First-principles data

r2SCAN run on WB2/ZnS(001) contact finished: interface energy E_int = 1.62 J m-2
r2SCAN run on VSi2 on Si(110), with segregated Pd finished: interface energy E_int = 1.16 J m-2
r2SCAN run on Zr2Pd/Ge(001) contact finished: interface energy E_int = -0.94 J m-2
r2SCAN run on ZrGa2/diamond(110) contact finished: interface energy E_int = 3.37 J m-2
r2SCAN run on Nb3In on O-terminated diamond(110) finished: interface energy E_int = -3.12 J m-2
r2SCAN run on Ru2Si/Si(001) contact, with segregated As finished: interface energy E_int = -0.10 J m-2
r2SCAN run on NbPt2/Cd2SeTe(001) contact finished: interface energy E_int = 1.14 J m-2
r2SCAN run on Nb3Os/4H-SiC(000-1) contact finished: interface energy E_int = 1.75 J m-2
r2SCAN run on HfGa3/Ge(001) contact finished: interface energy E_int = 1.09 J m-2
r2SCAN run on YS/Ga2AsP(001) contact finished: interface energy E_int = 0.09 J m-2
r2SCAN run on LaH2/AlGaN2(0001) contact finished: interface energy E_int = 0.75 J m-2
r2SCAN run on RuSb/InAlAs2(001) contact finished: interface energy E_int = 0.88 J m-2
r2SCAN run on WIr on AlN(000-1) finished: interface energy E_int = 2.85 J m-2
r2SCAN run on RhSn2 on GaN(10-10) finished: interface energy E_int = 1.44 J m-2
r2SCAN run on YIr2/CdZnTe2(110) contact finished: interface energy E_int = 0.25 J m-2
r2SCAN run on Ta/AlAs(110) contact finished: interface energy E_int = 0.81 J m-2